N adatom on Rh(111) precovered with 13.9 F atoms per nm², 1.01 nm² of surface per periodic cell; optB88-vdW//rev-vdW-DF2 (remark: the same calculation in rev-vdW-DF2 missed its lab check on clean surfaces); formation energy (against NH3(g) and H2(g)): 2.12 eV; change in adsorption energy from the clean surface (positive if weaker): 1.76 eV
N on O's site in amorphous In-Zn oxide (In:Zn = 2:1), at an O site originally bonded to In at 2.05 Å, In at 2.11 Å, In at 2.13 Å, Fermi level at the conduction band minimum, against ½N2 and ½O2; r²SCAN (remark: a learned potential made the glass; not checked against measurements, and a related check on crystals missed; one site in one model); formation energy (charge +1): 4.90 eV; formation energy (charge -1): 4.37 eV